Au3HfS4 (P-43m) was studied in r2SCAN, where its density of states N(E) averaged over approximately E_F ± 0.2 eV equals 0.875 states/eV per atom. Within PBEsol, ZnRu3Si2 (P4/mmm) is found to have a density of states N(E) averaged over approximately E_F ± 0.2 eV of 0.630 states/eV per atom, a Hill-averaged shear modulus G_H of 106.9 GPa, a VRH Young's modulus of 279.5 GPa, an elastic tensor component C11 of 417.1 GPa, an elastic tensor component C12 of 176.6 GPa and an elastic tensor component C13 of 158.8 GPa. NbSiP (P4/nmm) was studied in PBEsol+SOC, where its density of states N(E) averaged over approximately E_F ± 0.2 eV equals 0.233 states/eV per atom. AlGaTaTi (Pmmm) was studied in rMS-RPBEl, where its density of states N(E) averaged over approximately E_F ± 0.2 eV equals 0.550 states/eV per atom and its average Fermi velocity equals 5.153 10⁵ m/s.